Computed values

Task: estimate the HLE17 result for ZnTi$_4$Ge$_7$ in I$\bar{4}$m2, No. 119.
Answer: electronic DOS in a window of about ±0.4 eV centered on the Fermi energy 0.460 states/eV per atom

Q: What does PBEsol give for neutral V$_{Hf}$ in PdZr$_3$Hf$_3$Sb$_2$ in P31m, No. 157 (supercell size: 27 atoms)?
A: The electronic DOS in a window of about ±0.4 eV centered on the Fermi energy is 0.779 states/eV per atom.

Q: What does PET-OMAD-S (machine-learned potential) give for Hf$_2$Te in C2/m, No. 12?
A: The volume per atom is 23.3 Å^3/atom.

Task: estimate the r2SCAN+rVV10 result for neutral V$_{Hf}$ (next to 3 Se and 3 Te) in Hf$_3$Se$_4$Te$_2$ in C2/m, No. 12 (27 atoms per supercell, pure elements as reference) (remark: doubtful: it includes the strain energy of another functional's geometry).
Answer: ΔE$_f$ 5.09 eV

Task: estimate the HSE06+D3 result for MoSSe in Pnnm.
Answer: volume per atom 18.9 Å^3/atom

Q: What does MACE-MPA-0 (machine-learned potential) give for Ga$_3$Ru$_8$V$_4$Si in Pmmm, No. 47?
A: The transverse wave speed c$_T$ in a polycrystalline solid is 3.543 km/s and the Debye characteristic temperature from elastic data is 494.0 K.

Q: What does HSE06 give for a (10$\bar{1}$0) slab of AgW$_6$ in R$\bar{3}$, No. 148 (thickness t = 6.9 Å)?
A: The vacuum work function is 4.69 eV.

Task: estimate the HISS result for a (10$\bar{1}$0) slab of Al$_4$NiPt$_2$ in R$\bar{3}$m, No. 166 (thickness t = 6.0 Å).
Answer: calculated band gap E$_g$ 0.00 eV

Q: What does TASK give for high-pressure orthorhombic iron tetraphosphide?
A: The calculated E$_g$ (direct) is 1.415 eV.
In the lab, FeP4 (monoclinic, P21/c) shows a band gap of 0.32 eV (300 K, thermal gap, twice the resistivity activation energy, resistivity vs temperature).

Q: What does r2SCAN+SOC give for a (110) slab of AlAu in I4/mcm, No. 140 (thickness t = 12.3 Å)?
A: The calculated band gap E$_g$ is 0.00 eV.
Measurements on bulk AlAu (phase not stated) find a band gap of 0 eV (metallic, no gap).

Q: What does PBEsol give for a (100) slab of Ni$_2$TiHfSi$_2$ in Pmn2$_1$, No. 31 (thickness t = 7.4 Å)?
A: The electronic DOS in a window of about ±0.2 eV centered on the Fermi energy is 0.930 states/eV per atom.

Task: estimate the TM result for Fe2Ir2Rh2Pt3 in Cm (remark: not the ground state; doubtful: it includes the strain energy of another functional's geometry).
Answer: ΔE$_{mix}$ vs. C2/m Fe$_2$Ir$_4$Pt$_3$ and C2/m Fe$_2$Rh$_4$Pt$_3$ -0.564 meV per atom